Simulation summary

crystal & space group & system & theory & electron work function [eV] & lab value \\
\hline
monoclinic Ta$_2$Cr$_2$C$_3$ (31-1) & C2/m, no. 12 & - & DFT-r2SCAN & 4.08 & - \\
orthorhombic CaNiC$_2$ (100) & Amm2, no. 38 & no spin & DFT-r2SCAN & 1.84 & - \\
NbGe2 & P6222 & (22-43) surface & DFT-r2SCAN & 4.38 & - \\
orthorhombic MoMn$_2$B$_4$ (110) & Immm, no. 71 & - & DFT-r2SCAN & 4.73 & - \\
Fe6AlGe & P4/mmm & (112) surface & DFT-r2SCAN & 4.69 & - \\
orthorhombic ScNi$_4$Si (041) & Cmmm, no. 65 & no spin & DFT-r2SCAN & 4.26 & - \\
hexagonal Ca$_5$Sb$_3$ (0001) & P6$_3$/mcm, no. 193 & - & DFT-PBEsol & 2.38 & - \\
tetragonal ScMgCo$_4$B$_4$ (001) & P4/mmm, no. 123 & no spin & DFT-r2SCAN & 3.18 & - \\
orthorhombic CaPtGe (101) & Pnma, no. 62 & - & DFT-r2SCAN & 2.87 & - \\
CrIrO4 & Cmmm & (010) surface & DFT-r2SCAN & 6.21 & - \\
C54-titanium disilicide (311) & - & - & DFT-r2SCAN & 4.14 & TiSi2 (Fddd): work function 4 eV \\
rhombohedral Nb$_3$O (10-14) & R-3c, no. 167 & - & DFT-r2SCAN & 3.63 & - \\
orthorhombic TbPtGe$_2$ (105) & Immm, no. 71 & - & DFT-r2SCAN & 4.08 & - \\
tetragonal MgAu$_7$Al$_2$ (103) & I4/mmm, no. 139 & - & DFT-r2SCAN & 4.78 & - \\
BiInS2 & P21/m & (20-1) surface & DFT-r2SCAN & 5.13 & - \\
cubic MnCo (310) & Pm-3m, no. 221 & - & DFT-r2SCAN & 3.97 & - \\
tetragonal SrPd$_2$Ge$_2$ (105) & I4/mmm, no. 139 & - & DFT-r2SCAN & 3.36 & - \\
rhombohedral Co$_3$Ni$_2$ (0001) & R-3m, no. 166 & - & DFT-r2SCAN & 4.78 & - \\
monoclinic RhSbAs (100) & P2$_1$/c, no. 14 & - & DFT-r2SCAN & 4.86 & - \\
orthorhombic Ho$_4$InS$_2$ (130) & Cmcm, no. 63 & - & r²SCAN+rVV10 & 3.34 & - \\
orthorhombic La$_2$Ni$_2$Ge (112) & Immm, no. 71 & no spin & DFT-r2SCAN & 2.97 & - \\
orthorhombic Ti$_3$Be$_2$Si$_3$ (010) & Cmcm, no. 63 & - & DFT-r2SCAN & 3.73 & - \\
Ho2Th & R-3m & (0001) surface & DFT-r2SCAN & 3.61 & - \\
AlB2-type scandium diboride (11-22) & P6/mmm, no. 191 & - & DFT-r2SCAN & 3.67 & ScB2 (P6/mmm): work function 2.8 eV (Richardson value, stabilized emission, thermionic emission) \\
cubic Ta$_2$WRe (110) & Fm-3m, no. 225 & - & DFT-r2SCAN & 4.73 & - \\
monoclinic Ni$_4$Au$_2$Si$_7$ (11-1) & C2/m, no. 12 & no spin & DFT-r2SCAN & 4.97 & - \\
orthorhombic Tc$_2$FeAl$_3$ (110) & Pmmm, no. 47 & - & DFT-r2SCAN & 4.39 & - \\
cubic Ag$_3$ZrTe$_4$ (100) & P-43m, no. 215 & - & DFT-r2SCAN & 5.09 & - \\
La3Tl & Pm-3m & (211) surface & DFT-r2SCAN & 2.95 & - \\
orthorhombic Sc$_2$Au (201) & Pnma, no. 62 & - & DFT-r2SCAN & 3.34 & - \\
hexagonal Zr$_5$Sn$_3$Si (21-30) & P6$_3$/mcm, no. 193 & - & DFT-r2SCAN & 4.14 & - \\
Cu4S3Br & Pmn21 & (120) surface & DFT-r2SCAN & 5.90 & - \\